Simulation summary

elementary step CH3OH* → CH3O* + H* on N(CH3)2-covered Mo(321) with 3.6 preadsorbed N(CH3)2 per nm², surface cell area 1.11 nm² by optB88-vdW//rev-vdW-DF2 (remark: the same calculation in rev-vdW-DF2 missed its lab check on clean surfaces' barriers; any barrier to entering the layer is left out) → saddle-point energy with respect to the gaseous reactant -0.18 eV
dissociation of adsorbed Al(C2H5)3 into adsorbed Al(C2H5)2 and C2H5 on the Al-terminated Al3Ta(110) surface precovered with 17.2 aluminum atoms per nm², surface cell area 1.4 nm² by RPBE//rev-vdW-DF2 (remark: the surface itself rearranges) → saddle-point energy with respect to the gaseous reactant 0.43 eV
reaction HCOOH* → HCO* + OH* on Rh(111) precovered with 1.9 acac per nm², 1.57 nm² cell, acac: acetylacetonate by rev-vdW-DF2 (remark: this method missed its lab check on clean surfaces' barriers; any barrier to entering the layer is left out) → saddle-point energy with respect to the gaseous reactant -0.42 eV
dissociation of adsorbed HCHO into adsorbed HCO and H on Ru(0001) with 1.3 preadsorbed ethylbenzene molecules per nm², 1.59 nm² cell, PhEt: ethylbenzene by optB88-vdW//rev-vdW-DF2 (remark: the same calculation in rev-vdW-DF2 missed its lab check on clean surfaces' barriers; any barrier to entering the layer is left out) → saddle-point energy with respect to the gaseous reactant -1.28 eV
RuCl2(CO)3* → RuCl(CO)3* + Cl* on the Al-terminated RuAl(100) surface with 5.6 CH3/nm² preadsorbed, surface cell area 1.07 nm² by RPBE//rev-vdW-DF2 (remark: the layer rearranges into a higher form than its reference, and a lower one may exist; any barrier to entering the layer is left out) → saddle-point energy with respect to the gaseous reactant 0.32 eV
surface reaction SiH3N(C(CH3)(NCH3))(CH3)(ads) → SiH2N(C(CH3)(NCH3))(CH3)(ads) + H(ads) on CoSi2(110) (Co/Si termination) by RPBE//rev-vdW-DF2 (remark: it probably has a faster way to split) → saddle-point energy with respect to the gaseous reactant 0.81 eV
F elimination from adsorbed TaF5 to adsorbed TaF4 on Si-terminated TaSi2(10-12) already carrying 15.7 F/nm², surface cell area 1.53 nm² by r2SCAN+rVV10//rev-vdW-DF2 (remark: the same calculation in rev-vdW-DF2 missed its lab check on clean surfaces' barriers; the layer has a lower arrangement that the search missed; the surface itself rearranges; counts from the reactant's rearranged layer; the search may have missed a lower arrangement of the layer; may include a further rebuilding of the surface; any barrier to entering the layer is left out) → saddle-point energy with respect to the gaseous reactant -0.36 eV
dissociation of adsorbed Si3H8 into adsorbed SiH3SiHSiH3 and adsorbed H on Ni-terminated δ-Ni2Si(100), axes ordered b < a < c, at a CH2CHCH2 precoverage of 2.9 nm⁻², surface cell area 1.05 nm² by r2SCAN+rVV10//rev-vdW-DF2 (remark: the same calculation in rev-vdW-DF2 missed its lab check on clean surfaces' barriers; the layer rearranges into a higher form than its reference, and a lower one may exist) → saddle-point energy with respect to the gaseous reactant -2.38 eV, transition-state energy relative to that on the clean surface, both referenced to the gas phase 1.04 eV
reaction Ir(C2H4)2(Cp)* → Ir(C2H4)(Cp)* + C2H4* on Ir(111) precovered with 5.0 O per nm², surface cell area 1.61 nm² by rev-vdW-DF2 (remark: this method missed its lab check on clean surfaces' barriers; any barrier to entering the layer is left out) → saddle-point energy with respect to the gaseous reactant 0.27 eV
reaction SiHCl3* → SiHCl2* + Cl* on Si-terminated C54-TiSi2(111) precovered with 3.9 (Cp) per nm², surface cell area 1.82 nm² by RPBE//rev-vdW-DF2 (remark: the layer has a lower arrangement that the search missed) → saddle-point energy with respect to the gaseous reactant 3.41 eV
O elimination from adsorbed CO2 to adsorbed CO on Si-terminated Mo3Si(110) already carrying 17.0 O/nm², surface cell area 1.35 nm² by r2SCAN+rVV10//rev-vdW-DF2 (remark: the same calculation in rev-vdW-DF2 missed its lab check on clean surfaces' barriers; the layer has a lower arrangement that the search missed; the surface itself rearranges; counts from the reactant's rearranged layer; the top may be too high, as its layer is in a higher form than the reactant's; the search may have missed a lower arrangement of the layer; may include a further rebuilding of the surface) → saddle-point energy with respect to the gaseous reactant 1.41 eV
Cl loss from Ti(CH3)Cl3* to give Ti(CH3)Cl2* and Cl* on the Al-terminated (110) facet of Al3Ti already carrying 17.1 H adatoms per nm², surface cell area 1.4 nm² by rev-vdW-DF2 (remark: this method missed its lab check on clean surfaces' barriers; the search may have missed a lower arrangement of the layer; any barrier to entering the layer is left out) → saddle-point energy with respect to the gaseous reactant -0.87 eV